1. (101) surface of α-cristobalite SiO2 with 4.9 Q³ silanols/nm², band of the Si-O stretch of OH bonded to Si (mixed with the motion of the slab's own bonds; 4 modes per cell) at the reacting site after the step In-O-H* + HfCl4 → In-O-HfCl3* + HCl (earlier: InMe3 binds at O-H and loses Me as CH4, then H2O replaces the grafted group's Me with OH, releasing CH4 (twice)), supercell cross-section 1.6 nm²: DFT (PBEsol) (remark: not checked against measurements; another conformer than in r2SCAN+rVV10; the product may have lower forms) infrared intensity (per cell, field normal to the surface) 85 km/mol
2. Si0.5Ge0.5(100)-(2×1), with one H on each dimer atom, F atom (in F3S; bonded to S; F-S 1.59 Å) of reacted SF4 (split into F3S (on Ge) and F (on Si)), coverage 0.82 per nm²: r²SCAN ΔSCF on r²SCAN+rVV10 geometries (remark: not checked against measurements; one random arrangement of the alloy; other products may be lower) initial-state part of the F 1s shift (relative to F bonded to S in gaseous SF4, a mean over 4 such atoms) -0.61 eV